{"formula": "α-molybdic oxide", "sg": "Pnma", "case": "Au_Mo center", "xc": "DD-RSH-CAM", "distance from the Au atom to its nearest neighbour, O (charge -4) [Å]": 2.02, "displacement of the Au atom from the lattice site (charge -4) [Å]": 0.09, "distance from the Au atom to its nearest neighbour, O (charge -5) [Å]": 2.02, "displacement of the Au atom from the lattice site (charge -5) [Å]": 0.97}